Calculated properties

ZnSn7O8 in Pmm2, biaxially strained by -1% in the (001) plane / r2SCAN+D3(BJ) / volume 16.9 Å³ per atom
RhCuP in P-62m / GGA-PBE / volume 12.9 Å³ per atom
CdZnO2 in P3m1, -2.25% biaxial strain in the (0001) plane, other dimensions held / PET-OMAD-S (machine-learned potential) (remark: without LO-TO splitting) / top optical phonon 571 cm⁻¹
FeRuTi2O6 in R3 / CHGNet 0.3.0 (machine-learned potential) / bulk modulus 142 GPa